Calculated properties

crystal  space group  method  remark  result
monoclinic K5Ni2O6  C2/m  DFT (r2SCAN)  the magnetic order is undecided  largest atomic magnetic moment 0.82 μB; Js 0.16 T; E(lowest non-FM order) − E(FM) 1 meV per magnetic atom
tetragonal Al11Ti5  P4mm  DFT (r2SCAN)  -  theoretical energy band gap 0.00 eV
cubic Cs2F6GaTl  Fm-3m  r²SCAN+rVV10  -  mean atomic volume 18.8 Å³/atom
monoclinic Ba2CoMnO6  C2/m  r²SCAN+U  -  Js 0.36 T; absolute DOS spin polarization at EF 100 %